First-principles data

| Compound | Space group | Case | Theory | Strain energy E_s [meV/atom] | Average in-plane normal stress (+ tensile, − compressive) [GPa] |
|---|---|---|---|---|---|
| Mo2 P4 Re1 Ta1 | Pmm2 | under biaxial strain of +2% in the (001) plane, other dimensions fixed | PET-MAD-S 1.6 (machine-learned potential) | 17.84 | 9.357 |